DFT results

- monoclinic Ba2BiTaO6: DFT (PBEsol) energy relative to the R-3 structure -0.61 meV/atom
- VOF in P21/c: revTPSS (remark: doubtful: it includes the strain energy of another functional's geometry) energy relative to the R-3 structure -68.48 meV/atom
- S in P3221: r²SCAN+D3(BJ) energy relative to the R-3 structure -18.84 meV/atom
- orthorhombic perovskite TiFeO3: DFT (PBE) (remark: doubtful: it includes the strain energy of another functional's geometry) energy relative to the R-3 structure 100.3 meV/atom